With dielectric-dependent PBE0, we obtain for GaN covered by a-Hf₀.₉Ta₀.₁O₁.₄₉N₀.₃₇ (remark: a learned potential made the glass) a computed E_g (insulator) of 4.579 eV.